Calculated properties

binary-encounter-Bethe (BEB) theory on G0W0 levels//ωB97X-D3(BJ) run on gaseous TeBr(NH2), name: amidobromotellurium (remark: this method missed its lab check) finished: peak total electron-impact ionization cross section = 12.7 Å²